First-principles data

Q: What does r2SCAN give for orthorhombic aluminum oxyhydroxide (Pca21)?
A: The net magnetization is 0.00 μB/atom.

Task: estimate the PBEsol+DMFT at 600 K with a fixed double counting result for YMnCoSi2 (P4/nmm) (double counting: fixed, bands: pbesol, kelvin: 600).
Answer: magnetic-ion PDOS normalized to the total DOS at the poorer DMFT gap edge (0 when the gap is absent or determined by a wide band) 0.00 %

Task: estimate the the learned potential PET-MAD, at its own relaxed structure and not DFT's result for Y4C7 (P21/c).
Answer: volume after relaxation with a machine learning potential 14.46 A^3/atom, formation energy from a machine learning potential at its own optimized geometries -0.451 eV atom⁻¹ and energy relative to competing phases from a machine-learning potential at its own optimized geometries -34 meV atom⁻¹

Task: estimate the r2SCAN+rVV10 result for MgMnFeS3 (P3m1).
Answer: average volume per atom 16.7 A^3/atom

Q: What does r2SCAN give for orthorhombic KMnMoO4F (Pna21)?
A: The average volume per atom is 17.3 A^3/atom.

Q: What does r2SCAN give for the (103) surface of La2ZnO2 (I4/mmm)?
A: The specific surface energy is 0.65 J/m2.

Q: What does r2SCAN give for rhombohedral bismuth ferrite (R3c)?
A: The enthalpy of formation is -1.48 eV atom⁻¹.

Task: estimate the r2SCAN+rVV10 result for monoclinic chromium iridium oxide CrIr2O7 (P21/c) (remark: the magnetic order is undecided).
Answer: net magnetization 0.00 μB/atom

Q: What does r2SCAN give for breyite (CaSiO3) (P-1)?
A: The shear modulus is 43 GPa and the Young modulus is 110 GPa.

Q: What does r2SCAN give for gamma′-Fe3PdN?
A: The theoretical Eg is 0.00 eV.

Q: What does r2SCAN give for Ca2OsH6 (Fm-3m)?
A: The net magnetization is 0.00 μB/atom.

Q: What does r2SCAN give for tetragonal V-Pd compound VPd5 (P4/mmm)?
A: The shear modulus is 67 GPa and the Young modulus is 179 GPa.